Benchmark for LaNi4Al (P6/mmm)

Formation energy. In the lab it is -246.8 kJ/mol, or -0.4263 eV/atom (formation enthalpy, 298 K) and -58.6 kcal/mol, or -0.424 eV/atom (formation enthalpy, aluminum solution calorimetry). Calculations give -0.365 eV/atom with a learned potential, on a structure that the potential relaxed and DFT didn't, by a learned potential, on a structure that it relaxed and DFT didn't.